DFT results

According to PBE, half-Heusler TaFeSb (ε_[110] = +1.5%, uniaxial) has a static dielectric constant of 37.

According to PBE, tetragonal barium calcium chromium oxide BaCaCr₂O₆ (space group P4/mmm) (-3% biaxial (001) strain at constant perpendicular cell length) (remark: not the ground state) has a density of states within about 0.2 eV of the Fermi level of 0.683 states/eV per atom and a spin polarisation near the Fermi level of 83.43 %.

At the PW91 level, a 2D sheet of ReTe₂ (rhenium ditelluride) shows a density of states within about 0.2 eV of the Fermi level of 0.703 states/eV per atom.

At the PBEsol level, tetragonal Cu-Pt compound CuPt (space group P4/mmm) shows a density of states within about 0.2 eV of the Fermi level of 0.944 states/eV per atom and a mean Fermi velocity of 3.977 10⁵ m/s.